First-principles data

| crystal | space group | case | method | result |
|---|---|---|---|---|
| zinc-blende AlAs | - | interstitial K (K_i) diffusion, q = +1 | DFT-r2SCAN | energy barrier for migration in three dimensions 1.23 eV |
| tetragonal Cu2S (copper sulfide) | P43212 | Li in an interstitial position (Li_i), growth conditions most conducive to defect formation | r2SCAN with HSE06 band edges | defect formation energy of the +1 charge state for EF at the valence band edge 0.42 eV; defect formation energy of the 0 charge state for EF at the valence band edge 2.13 eV; defect formation energy of the -1 charge state for EF at the valence band edge 4.04 eV |